Calculated properties

* Co3PtNi2, (001) film, about 10 Å thick, with Fe for the outermost Co: r2SCAN magnetization M 1.43 μB per atom
* CoPd$_{2}$ in I4/mmm, tetragonal, (001) face, 5.5 Å film: r²SCAN+rVV10 magnetization M 0.94 μB per atom
* Co$_{3}$Ru$_{2}$, (001) slab, about 13 Å thick ({110} on the underlying cubic axes), with Pd for the outermost Ru: PBEsol magnetization M 1.04 μB per atom
* Ag$_{3}$F$_{7}$Mn, (010) slab, about 11 Å thick (on the ordered crystal's own axes), with Na for the outermost Ag: PBEsol magnetization M 0.27 μB per atom
* CoFeNiPt in R3m, rhombohedral, (11$\bar{2}$0) face, 6.5 Å film: PBEsol magnetization M 1.43 μB per atom
* MnFe2Ni3 in C2/m: PBEsol (remark: doubtful: a reported test of magnetic order or of stability may not show what is said of it) magnetization M 0.48 μB per atom
* Ag$_{2}$Fe$_{5}$NiPt$_{2}$ in Pmm2, orthorhombic: PBEsol magnetization M 1.53 μB per atom
* BaMnCoP2, (100) film, about 8 Å thick, with Ni for the outermost Mn: PBEsol magnetization M 0.11 μB per atom
* B$_{2}$CaIr$_{2}$, (010) slab, about 9 Å thick, with Gd for the outermost Ca: HSE06 magnetization M 0.71 μB per atom
* GdPd2Si in Pnma, (100) surface, 3.7 Å film: PBEsol magnetization M 1.76 μB per atom
* AgFe$_{2}$S$_{3}$ in P2$_{1}$/c, monoclinic, (001) face, 10.6 Å film: r2SCAN magnetization M 0.81 μB per atom
* B$_{2}$FeMn in Amm2, orthorhombic, (010) face, 8.7 Å film: r2SCAN magnetization M 1.14 μB per atom
* Fe$_{6}$Ge$_{2}$P in P$\bar{6}$2m, hexagonal: r²SCAN+rVV10 magnetization M 1.41 μB per atom
* CoNi in R$\bar{3}$m, rhombohedral, (0001) face, 8.0 Å film: r²SCAN+rVV10 magnetization M 1.31 μB per atom
* Ag$_{2}$F$_{4}$RuS$_{2}$ in C2/m, monoclinic: LDA magnetization M 0.11 μB per atom
* FeGe$_{2}$RuSr in I$\bar{4}$m2, tetragonal, (100) face, 6.1 Å film: r2SCAN magnetization M 0.64 μB per atom
* Cs$_{4}$IrOS$_{3}$ in P1, triclinic: HSE06 (remark: not the ground state) magnetization M 0.33 μB per atom
* BaMoF6, (11-20) film, about 11 Å thick (on the ordered crystal's own axes), with Cl for the outermost F: HISS magnetization M 0.25 μB per atom
* Ir$_{2}$MnNi$_{6}$ in P$\bar{1}$, triclinic: vdW-DF-C09 (remark: not the ground state) magnetization M 0.42 μB per atom
* TiTaMnIr, (110) film, about 9 Å thick: SCAN+rVV10 (remark: doubtful) magnetization M 0.13 μB per atom
* Fe$_{4}$Hf$_{5}$Pd in P4/mmm, tetragonal, (101) face, 9.1 Å film: r2SCAN (remark: doubtful) magnetization M 0.02 μB per atom
* HfO$_{6}$V$_{2}$ in C2/m, monoclinic, (110) face, 6.5 Å film: r2SCAN magnetization M 0.22 μB per atom
* Co$_{2}$Pd$_{3}$ in R$\bar{3}$m, rhombohedral: PBEsol magnetization M 0.88 μB per atom
* Fe$_{2}$Ge$_{3}$Sc$_{4}$Si in Cm, monoclinic: r2SCAN magnetization M 0.30 μB per atom